| formula | space group | case | experiment | method | remark | result |
|---|---|---|---|---|---|---|
| Ag₂Al₂TeSe₃ | #6 | - | - | DFT (PBEsol) | - | compression modulus 49 GPa |
| BaSrAsI | #160 | - | - | optB88-vdW | - | compression modulus 28 GPa |
| rhombohedral boron nitride | - | +1% uniaxial strain along [11-20] | unstrained BN (hexagonal, P63/mmc): thermal conductivity = 1.7 W/(m K) (polycrystal, along c, 298 K, pyrolytic BN, textured) | rev-vdW-DF2 | doubtful: two programs disagree under rev-vdW-DF2 | c-axis phonon thermal conductivity κph at room temperature 9.194 W/m-K |
| AuPt₃ | #47 | on the lattice of RhPt3 | - | DFT (r2SCAN) | - | mean distance to the closest neighbouring atom 2.728 Å; average of the 12 shortest interatomic distances from the Au site 2.773 Å |
| In₃YSb₂Se₆ | #8 | - | - | MACE-MPA-0 (machine-learned potential) | - | cell volume per atom 29.7 Å³ per atom |
| Cu₄MnSe₄ | #121 | - | - | DFT (r2SCAN) | - | min. optical phonon freq. at Γ (imag. as negative) 66.07 cm⁻¹ |
| L12 titanium trialuminide | #221 | +1% uniaxial strain along [110], other dimensions held | - | DFT-LDA | without LO-TO splitting | ω_max(Γ) 353 cm⁻¹ |
| Ca6AgAuSn4 | I4/mmm | - | - | DFT (PBEsol) | - | min. optical phonon freq. at Γ (imag. as negative) 36.95 cm⁻¹ |
| Nb₂WB₆ | #166 | on the lattice of Mo2WB6 | - | hybrid DFT (HSE06) | without LO-TO splitting | ω_max(Γ) 884 cm⁻¹ |
| Y4AuZn | P4/mmm | - | - | r²SCAN+D3(BJ)+SOC | - | density of states N(E) averaged over approximately EF ± 0.2 eV 1.320 states/eV per atom |
| Ti₂Ir₂BiSb | #115 | on the lattice of Hf2Ir2BiSb | - | DFT-LDA | without LO-TO splitting | ω_max(Γ) 240 cm⁻¹ |
| Ba₂ZnF₆ | #164 | - | - | DFT (PBEsol) | doubtful | hole effective mass (harmonic mean over directions) 3.084 mₑ |
| YTiB₄ | #47 | 1 + 1 superlattice | - | DFT (PBEsol) | - | cell volume per atom 10.1 Å³ per atom |
| Ba₂SrNBi | #123 | - | - | hybrid DFT (HSE06) | - | calculated band-gap energy 0.28 eV |
| zirconium monogermanide | #63 | +1.5% biaxial strain in the (001) plane | - | OFR2 | - | density of states N(E) averaged over approximately EF ± 0.2 eV 0.357 states/eV per atom; average vF 4.195 10⁵ m/s; strain energy Es 4.795 meV per atom; average in-plane stress (σxx + σyy)/2 (tensile > 0) 3.176 GPa |
| RbCN | #59 | - | - | vdW-DF-cx | - | calculated band-gap energy 5.09 eV |